DFT results

formula, space group, system, method, remark, result
wurtzite AlN, P63mc, "C on N's site next to C on N's site, charge +3, spin 1/2, about Cs symmetry, nucleus: Al with 3 N at 1.81 to 2.19 Å, 2 C at 1.93 to 2.24 Å and 2 Al at 2.61 Å, 2.24 Å from the atom with the most spin", HSE06 hybrid DFT, the isotropic part lacks core polarization, ²⁷Al isotropic hyperfine coupling constant 146 MHz; b(²⁷Al) = (A_∥ − A_iso)/2 15.0 MHz
O vacancy near the interface of amorphous SiO2 on single-layer MoS2, -, "8.0 Å into the amorphous SiO2 from interface 1, total charge 0, reaction: Si-Si + H2 → Si-H + H-Si", HISS, one path at one site in one model; may include a change elsewhere in the stack; not checked against measurements, "barrier for the forward reaction 2.24 eV; E_TS − E_FS 3.46 eV; reaction energy, ΔE -1.22 eV"
monoclinic ZrO2, -, "point defect Pt_Zr, charge +2, spin 1, about C1 symmetry, nucleus: Pt with 6 O at 1.93 to 1.98 Å, part of the defect, 1.96 Å from the atom with the most spin", PBEsol on HSE06 geometries, "transition-metal guests' couplings missed their lab check; a lower, rearranged state exists; much of the isotropic part may be the PAW potential's error; the orbital term is left out, and may be large", A_iso(¹⁹⁵Pt) -492 MHz
amorphous SiO2 with 4.1 OH/nm², -, "band of the antisymmetric Si-O stretch of O bonded to two Si (one mode per cell) at the reacting site after the step O-H* + SiH3(NiPr2) → O-SiH3* + HNiPr2, cell area 1.5 nm²", DFT (PBEsol), "not checked against measurements; one small patch, and a learned potential made the glass; the product may have lower forms; rough, from few k-points", per-cell infrared absorption intensity summed over x and y in the surface plane 370 km/mol
short-circuited RuAl(110)/Hf0.5Zr0.5O2(001)/RuAl(110) capacitor with a ferroelectric Pca2_1 film, -, "10 cation planes thick, ordered alloy, CsCl-type RuAl strained to fit the film, abrupt single-domain model, polarization counted from cubic fluorite, at the interface that the polarization points away from", r²SCAN+rVV10, not checked against measurements, d(outermost film cations–first electrode plane) 2.72 angstrom; buckling of the interfacial electrode plane 0.28 angstrom; Bader charge per unit area of the electrode half nearer the interface 3.94 e/nm²; Bader atomic charge averaged over the film's outermost O atoms -1.40 e; z(outermost O) − z(outermost cations) in the film (z pointing outward) 1.57 angstrom
an O vacancy near the interface of SiO2 on relaxed Si0.25Ge0.75(001), -, "2.9 Å into the amorphous SiO2 from interface 2, at a site bonded to 2 Si", HISS, one site in one model; the same calculation in HSE06 missed its lab check, effective U for charge state +1 -2.87 eV
P replacing one Si atom near the interface of the HfSiO4/Si(001) stack after H addition, -, "3.2 Å below the upper HfSiO4/Si(001) interface (interface 1), in the Si", TASK, one site in one model; shallow levels aren't counted; its depth differs with its charge, "q(E_F = E_VBM), Si 2 e; stable charge state with the Fermi level at the conduction band minimum of Si 0.00 e"
amorphous InGaZnO_x (In/Ga/Zn molar ratio 1/1/2), -, "O atom (neighbours Zn at 1.86 Å (which has 3 O), Ga at 1.87 Å (4 O), Ga at 1.89 Å (4 O); 3.33 Å from the defect) at an O vacancy (charge +2; the missing O was bonded to 2 In and 1 Ga; nearest metals In at 2.3 Å, In at 2.3 Å, Ga at 3.2 Å, Ga at 3.3 Å and Ga at 3.3 Å)", HSE06 ΔSCF on r²SCAN geometries, "not checked against measurements; a learned potential made the glass; includes a lasting rearrangement of the glass; without the cell's charged background, about 0.2 eV higher per unit of positive charge", oxygen 1s core-level binding energy minus its mean value in the film without defects 1.03 eV
gas-phase dissociative ionization e⁻ + PdMe2(PMe3) → PdMe(PMe3)⁺ + CH3 + 2 e⁻, -, -, B2GP-PLYP-D3(BJ)//ωB97X-D3(BJ), not checked against measurements, thermochemical threshold at 0 K 7.75 eV
a-In-Ga-Zn-O (In:Ga:Zn = 2:1:1) containing an Cl_i defect, -, "charge -1, as a chloride ion, with Cl bonded to Ga at 2.49 Å, In at 2.68 Å, In at 2.74 Å, In at 2.93 Å", r2SCAN meta-GGA, a learned potential made the glass, highest harmonic vibrational frequency of the defect atoms (host fixed) 251 1/cm; net Bader charge of that chlorine atom -0.69 e
Ni(CH2CHCH2)Cp adsorbed on Al/Ni-terminated NiAl(110) precovered with 4.3 C2H5 per nm², -, surface cell area 0.94 nm², RPBE//rev-vdW-DF2, the same calculation in rev-vdW-DF2 missed its lab check on clean surfaces, formation energy with respect to gas-phase allyl(cyclopentadienyl)nickel 1.08 eV; coverage-induced change in adsorption energy from the clean surface (positive if weaker) 0.91 eV
wurtzite GaN, P63mc, "B on Ga's site next to Li on Ga's site, net spin 1 μB at charge +1 and 0 μB at charge 0, in a metastable form at charge 0", r2SCAN meta-GGA, "the same atoms are lower as another defect; the spin is unsure; the carrier changes its orbital on the way; from an extrapolated curve; such barriers missed their lab check, and real ones can be far lower", "classical h⁺ capture barrier (CCD curve crossing, q_initial = 0) 0.01 eV"